DFT-HSE06 gives Ta at an interstitial site in silicon (Si) (net magnetization 3 μB (q = +2), 2 μB (q = +1)) (remark: the spin is unsure; such barriers missed their lab check, and real ones can be far lower) a ΔE_b for e⁻ capture (Marcus), initial charge state +2 of 1.92 eV, a classical thermal barrier for hole capture from the 1D configuration-coordinate model, starting charge state +1 of 0.11 eV and a non-radiative hole-capture barrier by Marcus theory, starting from charge state +1 of 0.11 eV.